Computed values

monoclinic mercury gold tin telluride HgAu2SnTe4 [#7] by HSE06 => calculated least direct gap 1.56 eV
1T'''-molybdenum disulfide [#157] by HSE06 => calculated band gap 0.98 eV